DFT results

r²SCAN+rVV10 predicts that KInHfTe3 (P21/m, #11) has a K 3p orbital occupancy per atom of 6.0, an occupied K 3p band center relative to the valence band maximum of -14.95 eV, an In 5s orbital occupancy per atom of 1.8, an occupied In 5s band center relative to the valence band maximum of -3.66 eV, an In 5p orbital occupancy per atom of 1.3 and a Hf 5d orbital occupancy per atom of 2.7.
r²SCAN predicts that YSc2AlN (P4/mmm) has a N 2p orbital occupancy per atom of 4.2 and an E_F-referenced center of mass of the occupied N 2p partial DOS of -4.30 eV.
r²SCAN predicts that HoRhIn5 (P4/mmm, #123) has an In 5p orbital occupancy per atom of 2.0 and an E_F-referenced center of mass of the occupied In 5p partial DOS of -3.44 eV.
r²SCAN gives AgHf4N3 (R-3m) an Ag 4d orbital occupancy per atom of 9.7, an E_F-referenced center of mass of the occupied Ag 4d partial DOS of -4.95 eV, a Hf 5d orbital occupancy per atom of 2.6, an E_F-referenced center of mass of the occupied Hf 5d partial DOS of -3.75 eV, a N 2p orbital occupancy per atom of 4.1 and an E_F-referenced center of mass of the occupied N 2p partial DOS of -5.95 eV.
r²SCAN gives CrP (P-6m2, #187) a Cr 3d orbital occupancy per atom of 5.5, an E_F-referenced center of mass of the occupied Cr 3d partial DOS of -2.50 eV, a P 3p orbital occupancy per atom of 3.4 and an E_F-referenced center of mass of the occupied P 3p partial DOS of -4.81 eV.
r²SCAN predicts that Ag3In4 (P-3, #147) has an Ag 4d orbital occupancy per atom of 9.8, an E_F-referenced center of mass of the occupied Ag 4d partial DOS of -5.33 eV, an In 5s orbital occupancy per atom of 1.3, an E_F-referenced center of mass of the occupied In 5s partial DOS of -5.12 eV, an In 5p orbital occupancy per atom of 2.0 and an E_F-referenced center of mass of the occupied In 5p partial DOS of -3.45 eV.
r²SCAN gives AgO (P21/c, #14) an Ag 4d orbital occupancy per atom of 9.4, an occupied Ag 4d band center relative to the valence band maximum of -3.57 eV, an O 2p orbital occupancy per atom of 5.0 and an occupied O 2p band center relative to the valence band maximum of -3.59 eV.
r²SCAN predicts that CsRh(SO4)2 (P-3, #147) has a Cs 5p orbital occupancy per atom of 6.0, an occupied Cs 5p band center relative to the valence band maximum of -6.55 eV, a Rh 4d orbital occupancy per atom of 7.3, an occupied Rh 4d band center relative to the valence band maximum of -1.95 eV, a S 3p orbital occupancy per atom of 1.2 and an occupied S 3p band center relative to the valence band maximum of -7.28 eV.
r²SCAN predicts that Ba3O2S (P-3m1) has a Ba 5p orbital occupancy per atom of 6.0, an occupied Ba 5p band center relative to the valence band maximum of -11.44 eV, an O 2p orbital occupancy per atom of 5.4, an occupied O 2p band center relative to the valence band maximum of -1.01 eV, a S 3p orbital occupancy per atom of 5.5 and an occupied S 3p band center relative to the valence band maximum of -0.78 eV.
r²SCAN predicts that SrInSn (P-6m2, #187) has a Sn 5p orbital occupancy per atom of 3.3 and an E_F-referenced center of mass of the occupied Sn 5p partial DOS of -2.75 eV.
r²SCAN+rVV10 predicts that Cs3Pb2I5Br2 (I4/mmm, #139) has a Cs 5p orbital occupancy per atom of 6.0, an occupied Cs 5p band center relative to the valence band maximum of -8.14 eV, a Pb 6s orbital occupancy per atom of 2.0, an occupied Pb 6s band center relative to the valence band maximum of -7.09 eV, a Pb 6p orbital occupancy per atom of 1.6 and an I 5p orbital occupancy per atom of 5.5.
r²SCAN predicts that Li3Pb (Fm-3m) has a Pb 6s orbital occupancy per atom of 1.7, an E_F-referenced center of mass of the occupied Pb 6s partial DOS of -8.43 eV, a Pb 6p orbital occupancy per atom of 3.9 and an E_F-referenced center of mass of the occupied Pb 6p partial DOS of -1.51 eV.
r²SCAN predicts that La2PdPt3Zn4 (P-4m2) has a Pt 5d orbital occupancy per atom of 9.2, an E_F-referenced center of mass of the occupied Pt 5d partial DOS of -3.37 eV, a Zn 3d orbital occupancy per atom of 10 and an E_F-referenced center of mass of the occupied Zn 3d partial DOS of -7.39 eV.
r²SCAN+rVV10 predicts that MgMnTe2 (R3m, #160) has a Mn 3d orbital occupancy per atom of 5.4, an occupied Mn 3d band center relative to the valence band maximum of -2.83 eV, a Te 5s orbital occupancy per atom of 1.8, an occupied Te 5s band center relative to the valence band maximum of -10.41 eV, a Te 5p orbital occupancy per atom of 5.2 and an occupied Te 5p band center relative to the valence band maximum of -1.94 eV.
r²SCAN gives Sc2PtAlS (P4/nmm) a Sc 3d orbital occupancy per atom of 1.8, an E_F-referenced center of mass of the occupied Sc 3d partial DOS of -2.80 eV, a Pt 5d orbital occupancy per atom of 9.0, an E_F-referenced center of mass of the occupied Pt 5d partial DOS of -4.04 eV, an Al 3p orbital occupancy per atom of 2.3 and an E_F-referenced center of mass of the occupied Al 3p partial DOS of -4.13 eV.
r²SCAN predicts that ScZn2Ga (P4/mmm, #123) has a Sc 3d orbital occupancy per atom of 2.3, an E_F-referenced center of mass of the occupied Sc 3d partial DOS of -1.60 eV, a Zn 3d orbital occupancy per atom of 9.9, an E_F-referenced center of mass of the occupied Zn 3d partial DOS of -7.26 eV, a Ga 4s orbital occupancy per atom of 1.4 and an E_F-referenced center of mass of the occupied Ga 4s partial DOS of -6.24 eV.